Calculated properties

[optPBE-vdW] Cs₂RbKCl₂F₂ (P2/m): volume = 32.9 Å^3/atom
[DFT-r2SCAN] Ga₂Al₃N₃P₂ (R3m): electronic DOS in a window of about ±0.2 eV centered on the Fermi energy = 0.052 states/eV per atom
[DFT-r2SCAN] Cu2GaBiO6 (R3): formation enthalpy = -1.01 eV per atom
[DFT-r2SCAN] Al₄AsSb₃ (Amm2) (remark: without LO-TO splitting): maximum zone-center phonon frequency (no LO-TO splitting) = 356 1/cm
[DFT-r2SCAN] Rb₃OI (Pm3̄m): lowest Γ-point phonon frequency excluding acoustic modes (imaginary reported as negative) = 42.23 1/cm
[rigid-ion Morse (force field)] magnesium zinc oxide MgZnO₂ (P3̄m1), +1% axial strain in the [0001] direction: E_strained − E_unstrained = 0.818 meV per atom, applied uniaxial stress (σ > 0 for tension) = 2.841 GPa
[HSE06+D3(BJ)] Ge₃Ga₃Sb₃SeS₂ (P31m) (remark: without LO-TO splitting): maximum zone-center phonon frequency (no LO-TO splitting) = 313 1/cm
[DFT-PBEsol] V4GeSn3 (P-43m) (remark: not the ground state): electronic DOS in a window of about ±0.2 eV centered on the Fermi energy = 2.032 states/eV per atom, degree of spin polarisation around EF = 72.00 %, maximum site-projected spin moment = 1.044 μB